| Formula | Space group | Case | Method | Result | experiment |
|---|---|---|---|---|---|
| HgCd4O5 | R-3m, #166 | elements: metals | r2SCAN | lowest E_f (antisite pair) 1.55 eV | - |
| wurtzite CdSe | P63mc | - | HSE06 | calculated E_g (direct) 1.58 eV | band gap 1.74 eV (hexagonal) |